DFT results

Q: What does DFT-PBEsol give for a neutral v_Hf center in HZO in I41/a, No. 88 (periodic cell with 24 atoms)?
A: The avg. 1NN radial relaxation around the defect (+ outward, − inward) is 0.277 Å and the max. displacement of host atoms is 0.365 Å.

Q: What does DFT-PBEsol give for a neutral Nb_Al center (next to 8 Al, 3 Nb and 1 Ta) in TaNbAl6 in C2/m, No. 12 (periodic cell with 24 atoms)?
A: The avg. 1NN radial relaxation around the defect (+ outward, − inward) is -0.005 Å and the max. displacement of host atoms is 0.052 Å.

Task: estimate the PBE+D3(BJ) result for a neutral Va_V center in MoVS2Te2 in P3m1, No. 156 (periodic cell with 24 atoms).
Answer: avg. 1NN radial relaxation around the defect (+ outward, − inward) -0.046 Å and max. displacement of host atoms 0.153 Å

Q: What does DFT-PBE give for a neutral Y_Au center in YAuO2 in P63/mmc, No. 194 (biaxial ε_∥ = -1.5% on (0001), 32 atoms/cell)?
A: The avg. 1NN radial relaxation around the defect (+ outward, − inward) is 0.087 Å and the max. displacement of host atoms is 0.170 Å.

Q: What does DFT-PBE give for a neutral Te_Al center (site 1 of 2) in defect chalcopyrite CdAl2Te4 (periodic cell with 35 atoms)?
A: The avg. 1NN radial relaxation around the defect (+ outward, − inward) is 0.374 Å and the max. displacement of host atoms is 0.434 Å.

Q: What does DFT-PBE give for a neutral N vacancy (site 3 of 3) in GaAl5N6 in P31m (36-atom cell)?
A: The avg. 1NN radial relaxation around the defect (+ outward, − inward) is -0.025 Å and the max. displacement of host atoms is 0.074 Å.

Q: What does DFT-PBE give for a neutral Ga_In center in In2GaAlO6 in P-6m2, No. 187 (periodic cell with 30 atoms)?
A: The avg. 1NN radial relaxation around the defect (+ outward, − inward) is -0.130 Å and the max. displacement of host atoms is 0.131 Å.

Task: estimate the DFT-PBEsol result for a neutral v_Os center in B2 TiOs in Pm-3m, No. 221 (periodic cell with 32 atoms).
Answer: avg. 1NN radial relaxation around the defect (+ outward, − inward) -0.066 Å and max. displacement of host atoms 0.066 Å